- V_Ga near the Si$_3$N$_4$/Al$_{0.25}$Ga$_{0.75}$N interface on the polar faces of Al$_{0.25}$Ga$_{0.75}$N, 5.8 Å into the Al0.25Ga0.75N from interface 1, the metal face, (0001), of Al0.25Ga0.75N against Si3N4, at a site bonded to 4 N, Fermi level at the VBM of Al0.25Ga0.75N, against α-Ga: HISS (remark: one site in one model; a broken-symmetry spin state; a hybrid's energy for a metal is a doubtful reference; not checked against measurements) formation energy (charge +1) 6.41 eV
- α-Al$_2$O$_3$, vacancy–C defect pair (V$_{\mathrm{O}}$–C$_{\mathrm{O}}$), spin state with total moment 0 μB for defect charge +2 and 1 μB for defect charge +1, metastable form of the defect at charge +1: DFT (r2SCAN) (remark: it has rearranged away from the named sites; a lower electronic state was found; the carrier changes its orbital on the way; such barriers missed their lab check, and real ones can be far lower) Marcus capture barrier (electron capture at charge +2) 0.53 eV, classical capture barrier from the configuration-coordinate curves (hole capture at charge +1) 0.04 eV, Marcus capture barrier (hole capture at charge +1) 0.00 eV
- monoclinic HfO$_2$, Y–C defect pair (Y$_{\mathrm{Hf}}$–C$_{\mathrm{O}}$), charge +2, spin 1/2, on the O site with 3 Hf at a mean 2.08 Å, about C1 symmetry, nucleus: Y with 6 O at 2.14 to 2.29 Å and 1 C at 2.66 Å, part of the defect, 2.66 Å from the atom with the most spin: r²SCAN on HSE06 geometries (remark: the isotropic part lacks core polarization) isotropic ⁸⁹Y hyperfine coupling a 1.96 MHz, axial ⁸⁹Y hyperfine coupling b (A∥ = a + 2b) -0.25 MHz
- amorphous In-Ga-Zn oxide (In:Ga:Zn = 5:1:6), O atom (bonded to 3 In and 1 Zn at 2.11 to 2.19 Å), defect-free, quenched sample 5: r²SCAN with semicore states (remark: such values missed their lab check; a learned potential made the glass; the sign means little, as η is near 1) quadrupole coupling C_Q of ¹⁷O 2.18 MHz
- initially bare Mo(110), then modified (added Br: 7.2 per nm²), recoil ejection of MoBr2 from the surface, kick along the outward normal to the group MoBr2 as a whole with ligands that it shared with its neighbours, which has 10 Mo-Mo and 4 Br-Mo bonds to the surface and whose Mo lies 2.08 Å below the highest atom, 0.84 nm² cell at 0 K: DFT (r2SCAN) (remark: this method missed its lab check on differences between elements' cohesive energies) frozen-atom removal energy (to take neutral MoBr2 far away with every atom frozen) 9.48 eV
- fully OH-passivated Si(111) (one group on each first-layer atom), band of the O-H stretch of weakly hydrogen-bonded OH bonded to Si (one mode per cell) at the reacting site after the step O-H* + HfCl4 → O-HfCl3* + HCl, simulation cell of 1.2 nm²: rev-vdW-DF2 (remark: an idealized termination; the product may have lower forms) harmonic wavenumber 3456 cm-1
- Zn$_2$SnO$_4$ (space group P4$_1$22, tetragonal), Y atom occupying a Sn lattice site (Y$_{\mathrm{Sn}}$), at chemical potentials of 0 eV (Y) and 0 eV (Sn) with respect to the elemental reference phases: r²SCAN with HSE06 band edges + a polaron self-interaction correction (remark: not checked against measurements) formation energy with Fermi level at valence band top (charge 0) -2.05 eV
- single W atom on a free-standing 1H-MoS$_2$ sheet one layer thick, with one S vacancy on its upper face, stretched 6% biaxially: r²SCAN+rVV10 (remark: not checked against measurements; assumes that the spin changes freely) barrier to pass through the sheet from where it lands (from above) 1.09 eV, barrier to pass through the sheet from where it lands (from below) 1.09 eV
- reaction Ru(acac)2(CO)2* + O* → Ru(CH3C(O)CHC(CH2)O)(acac)(CO)2* + OH* on Ru(10-15), acac: acetylacetonate: harmonic transition-state theory on r²SCAN+rVV10//rev-vdW-DF2 (remark: the same calculation in rev-vdW-DF2 missed its lab check on barriers; a lower path, on which other bonds change too, may exist; the barrier may be far too high, as the path may not begin at the reactant's lowest pose) log10 of the forward rate constant in s⁻¹ (200 °C, per site at unit coverages) -1.5, log10 of the forward rate constant in s⁻¹ (300 °C, per site at unit coverages) 1.0
- AlN, vacancy–Ga defect pair (V$_{\mathrm{Al}}$–Ga$_{\mathrm{Al}}$), total spin moment of 3 μB in the 0 charge state and 2 μB in the -1 charge state: hybrid DFT (HSE06) (remark: such energies were too low in their lab check) vertical emission energy if radiative (electron capture at charge 0) 2.95 eV, vertical photoionization energy (electron release from charge -1) 4.23 eV, vertical emission energy if radiative (hole capture at charge -1) 1.36 eV, vertical photoionization energy (hole release from charge 0) 2.64 eV
- indium gallium oxide (amorphous, 2 In per 1 Ga), O atom (bonded to 2 In and 1 Ga; 2.45 Å from the defect) (the higher in coupling of 2 such) at interstitial H (charge -1; as H on metal; nearest metals Ga at 1.6 Å, In at 2.1 Å, Ga at 3.0 Å, Ga at 3.1 Å and Ga at 3.4 Å): DFT (r2SCAN) (remark: such values missed their lab check; a learned potential made the glass; usually not the lowest form at this charge) quadrupole coupling C_Q of ¹⁷O 5.49 MHz, field-gradient asymmetry η 0.67
- BN (space group F$\bar{4}$3m, cubic), vacancy–Be defect pair (V$_{\mathrm{N}}$–Be$_{\mathrm{B}}$), charge +1, spin 1/2, about C3v symmetry, nucleus: B with 4 N at 1.55 to 1.60 Å, 2.4 Å from the atom with the most spin, mean of 6 alike: hybrid DFT (HSE06) (remark: in a test radical the isotropic part was over 25% off the all-electron value) isotropic ¹¹B hyperfine coupling a 4.98 MHz, axial ¹¹B hyperfine coupling b (A∥ = a + 2b) 0.87 MHz
- SiO$_2$/4H-SiC(11$\bar{2}$0) structure after nitridation, C atom (bonded to 1 H at 1.11 Å and 3 Si at 1.94 to 1.98 Å; bonded to the added H; 3.8 Å into the 4H-SiC from the interface) at interstitial H (charge +1; 4.8 Å into the 4H-SiC from the interface) in a stack: r²SCAN ΔSCF on HSE06 geometries (remark: atoms' shifts narrowly missed their lab check; one small model of the interface) core-level C 1s binding-energy shift (relative to the mean line inside the 4H-SiC without the defect) 1.64 eV
- amorphous InGaZnO_x (In/Ga/Zn molar ratio 3/2/1), O atom (neighbours Ga at 1.87 Å (which has 4 O), Ga at 1.93 Å (4 O), In at 2.13 Å (6 O); 1.46 Å from the defect) at an O vacancy (charge +2; the missing O was bonded to 1 In and 2 Ga; nearest metals Ga at 1.7 Å, In at 2.4 Å, Ga at 2.9 Å, Ga at 3.0 Å and In at 3.4 Å): r²SCAN with a full core hole (remark: such values missed their lab check; a learned potential made the glass; includes a lasting rearrangement of the glass) shift of the onset of the O K-edge absorption (relative to the same atom without the defect) -0.05 eV, shift of the centroid of the O K-edge absorption (relative to the same atom without the defect) -0.33 eV
- vacancy-compensated Be-doped Hf$_{0.5}$Zr$_{0.5}$O$_2$ in the antipolar Pbca structure, 3.12% Be on cation sites, 1.56% V_O on O sites, film constrained in plane to the (111) net of the polar phase, biaxially strained by -2%, own lowest-energy orientation, alloy modeled by one Zr$_{16}$Hf$_{15}$BeO$_{63}$ SQS: HSE06 on r²SCAN+rVV10 geometries (remark: not checked against measurements) highest filled level relative to the polar Pca21 film's (aligned at the anions) 0.04 eV, lowest empty level relative to the polar Pca21 film's (aligned at the anions) 0.02 eV
- amorphous InGaZnO_x (In/Ga/Zn molar ratio 3/1/1), O atom (neighbours Ga at 1.90 Å (which has 4 O), In at 2.09 Å (5 O), In at 2.22 Å (6 O), In at 2.43 Å (6 O); 2.0 Å from the defect) at an O vacancy (charge +2; the missing O was bonded to 2 In and 1 Ga; nearest metals Ga at 1.7 Å, In at 2.1 Å, In at 2.3 Å, In at 3.2 Å and Ga at 3.3 Å), 1 eV smearing, energy calibration from the experimental ZnO peak position: LAK with a full core hole on r²SCAN geometries (remark: such values missed their lab check; a learned potential made the glass) onset of the O K-edge absorption (where the cross-section reaches 0.25 Mb) 532.01 eV, centroid of the O K-edge absorption (over 528 to 548 eV) 538.25 eV, peak energy of the O K-edge absorption (1st of 2 peaks) 534.3 eV, peak energy of the O K-edge absorption (2nd of 2 peaks) 538.9 eV
- Hf$_{0.25}$Zr$_{0.75}$O$_2$, tetragonal, S.G. P42/nmc, 6.25% of cation sites occupied by Ti, stress-free, Zr$_{23}$Hf$_7$Ti$_2$O$_{64}$ SQS supercell, one configuration: DFT (LDA) (remark: the same calculation in r2SCAN+rVV10 missed its lab check; the cell is held, and may deform if free) mean static permittivity (at fixed strain) 45.6, lowest principal static permittivity (at fixed strain) 20.9, middle principal static permittivity (at fixed strain) 54.9, highest principal static permittivity (at fixed strain) 61.1
- Ge (space group Fd$\bar{3}$m, cubic), interstitial Cl at the perfect screw dislocation, Burgers vector 1/2⟨110⟩, line along ⟨110⟩, core structure: glide set, reconstructed with a double period, one defect per 16.1 Å of line: DFT (r2SCAN) distance from Cl to its nearest atom (in the bulk, charge +1) 2.27 Å, Löwdin charge of Cl (in the bulk, charge +1) -0.06 e
- formation of CH$_3$C(O)CHC(CH$_2$)O* + OH* from acac* + O* on the Ir(100) facet, acac: acetylacetonate: rev-vdW-DF2 (remark: this method missed its lab check) activation barrier from the separately adsorbed reactants 0.87 eV
- wurtzite GaN co-doped with Li (8.33% of cation sites) and Ti (16.7% of cation sites), zero stress, single Ga$_{36}$Ti$_8$Li$_4$N$_{48}$ SQS, homogeneous polarization switching via the nonpolar h-BN-like phase: DFT-PBEsol (remark: not checked against measurements) switching barrier 264.5 meV per formula unit, energy of the reversed state relative to the start, with the dopants left in place -2.4 meV per formula unit, spontaneous polarization (half the charge switched along c) 131.0 μC/cm²
- HfZrO4 (space group Pc), F on O's site next to Y on Hf's site, polar orthorhombic phase, Hf and Zr in alternate (001) planes, charge -1, spin 1/2, on the O site with 1 Hf and 2 Zr at a mean 2.11 Å, about C1 symmetry, nucleus: Zr with 6 O at 2.11 to 2.39 Å and 1 F at 2.18 Å, with the most spin: PBEsol on HSE06 geometries (remark: not checked against measurements; this charge is never the stable one) quadrupole coupling eQVzz/h of ⁹¹Zr 22.0 MHz
- aqueous cleavage of the Ge-Ge bond of Ge(OH)2-Ge on an edge of a ten-atom cage cut from germanium and capped with H, as on a (100) face (a cluster model of germanium) by HF2⁻, with 3 extra explicit water molecules and 1 M etchant, via an associative route: ωB97M-V/C-PCM//B3LYP-D4 (remark: this method missed its lab check) Gibbs energy of the product complex relative to the separated reactants (25 °C) 25.1 kJ/mol
- the reaction N2H4* → 2 NH2* on Rh(111) precovered with 1.9 (Cp) per nm², 1.57 nm² cell: r²SCAN+rVV10//rev-vdW-DF2 (remark: the same calculation in rev-vdW-DF2 missed its lab check on clean surfaces' barriers; the slab's lower magnetic state isn't used; the clean surface's cell may differ in width) energy of the transition state less that on the clean surface, both relative to the gas 0.39 eV
- gaseous SiMe3(NiPr2), name: (diisopropylamino)trimethylsilane: G0W0@ωB97X-D3(BJ)//ωB97X-D3(BJ) binding energy of occupied level 13 (counted from the highest, with levels of like energy grouped) 15.2 eV, binding energy of occupied level 14 (counted from the highest, with levels of like energy grouped) 15.9 eV, binding energy of occupied level 15 (counted from the highest, with levels of like energy grouped) 16.6 eV, binding energy of occupied level 16 (counted from the highest, with levels of like energy grouped) 18.4 eV, binding energy of occupied level 17 (counted from the highest, with levels of like energy grouped) 19.8 eV